| formula | case | theory | remark | energy barrier for polarization reversal [meV per formula unit] |
|---|---|---|---|---|
| polar orthorhombic (Pca21) ZrO2 with Yb on 6.25% of the cation sites and compensating vacancies on 1.56% of the O sites | stress-free, one quasi-random Zr30Yb2O63 cell, lowest unconstrained path found for polarization reversal in 32 formula units | r2SCAN | not checked against measurements | 27.1 |
| wurtzite AlN with Sc on 20.8% of the cation sites | stress-free, one quasi-random Al38Sc10N48 cell, lowest unconstrained path found for polarization reversal in 48 formula units | HSE06 on r2SCAN+rVV10 geometries | not checked against measurements | 75.4 |